monoclinic lanthanum iron nitride La₂FeN₃ (C2/c, #15) was studied in r2SCAN meta-GGA, where its electron DOS mass mde equals 0.63 m₀, its 300 K effective density of conduction-band states NC equals 1.3e+19 per cm³, its E(next same-spin CB) − E(lowest CB) equals 0.31 eV, its mh* equals 3.2 m₀, its hole DOS effective mass equals 4.5 m₀ and its effective valence band density of states (300 K) equals 2.4e+20 per cm³.
monoclinic strontium lanthanum silver selenide Sr₂LaAgSe₄ (P2/m, #10) was studied in r2SCAN+rVV10, where its electron DOS mass mde equals 0.85 m₀, its 300 K effective density of conduction-band states NC equals 2e+19 per cm³, its energy separation between the two lowest conduction bands equals 1.06 eV, its mh* equals 0.71 m₀, its hole DOS effective mass equals 1.3 m₀ and its effective valence band density of states (300 K) equals 3.7e+19 per cm³.